First-principles data

oxygen vacancy (V_O) in the vicinity of the GeO₂/Ge(001) interface (1.9 Å into the amorphous GeO2 from interface 1, total charge 0, reaction: Ge-Ge + HF → Ge-F + H-Ge) was studied in HSE06 hybrid DFT (remark: one path at one site in one model; the products have a lower arrangement; not checked against measurements), where its formation energy of the final state from the neutral site and gas-phase HF equals 0.37 eV.